{"compound": "Au2InAl", "space_group": "R-3m", "method": "r2SCAN", "reflectivity for light of wavelength 450 nm [%]": 77, "reflectivity for light of wavelength 550 nm [%]": 81, "reflectivity for light of wavelength 633 nm [%]": 80, "reflectivity for light of wavelength 650 nm [%]": 80}